First-principles data

Formula & Space group & System & Functional & Remark & Surface energy [J/m²] \\
\hline
Mn3Co7 & P4/mmm & (101) surface, 4.8 Å film & DFT (PBEsol) & not the ground state; doubtful & 3.14 \\
Al2As3B(010) slab & #44 & 5.7 Å film & PET-OMat-S+D3(BJ) (machine-learned potential) & - & 1.21 \\